Simulation summary

We ran HSE06 on the (11-20) Ge1 La1 Se1 Y1 surface (No. 160) (4.2 Å film) and found that its ionization potential is 3.8 eV. We ran r2SCAN on the (100) Br5 Cs2 I1 Ti1 surface (No. 107) (11.5 Å film) and found that its ionization potential is 6.3 eV. When the (010) Al3 As3 Ga3 P1 Sb2 surface (No. 8) (18.4 Å film) is calculated with PBEsol, the ionization potential is 4.9 eV. We ran r2SCAN on the (100) Cd1 Hg4 S2 Se3 surface (No. 119) (8.5 Å film) and found that its ionization potential is 5.6 eV. When a (11-20)-oriented film of K1 P1 Zn1 (about 8 Å thick, with Rb for the outermost K) is calculated with LDA, the ionization potential is 3.5 eV. We ran r2SCAN on the (010) Ag1 F4 Sc1 surface (No. 14) (5.2 Å film) and found that its ionization potential is 6.9 eV. When the (001) Ge1 N2 Sr1 surface (No. 14) (7.9 Å film) is calculated with optB88-vdW, the ionization potential is 3.5 eV. When the (010) Cu2 O5 Y2 surface (No. 12) (7.8 Å film) is calculated with r2SCAN, the ionization potential is 4.4 eV. We ran r2SCAN on the (11-20) surface of Al2B2P3Sb (R3m) (9.1 Å film) and found that its ionization potential is 5.2 eV. We ran PBEsol on the (100) Cr1 Na3 O4 surface (No. 121) (5.0 Å film) and found that its ionization potential is 1.9 eV. We ran r2SCAN on the (100) Au1 Br4 Fr5 surface (No. 139) (5.2 Å film) and found that its ionization potential is 4.7 eV. We ran PBEsol on the (100) surface of Ba2CrO3F (P4/nmm) (3.9 Å film) and found that its ionization potential is 1.8 eV. When the (100) Na1 Ni1 O2 surface (No. 59) (4.2 Å film) is calculated with HSE06, the ionization potential is 5.0 eV. When the (11-20) Ca1 Cl3 Rb1 surface (No. 161) (3.8 Å film) is calculated with PBEsol, the ionization potential is 6.7 eV. We ran PBEsol on the (100) surface of CdHg2Zn2Se5 (Imm2) (8.3 Å film) and found that its ionization potential is 5.4 eV. When the (10-10) Cd3 Mg1 S6 Zn2 surface (No. 157) (17.9 Å film) is calculated with HSE12, the ionization potential is 6.9 eV.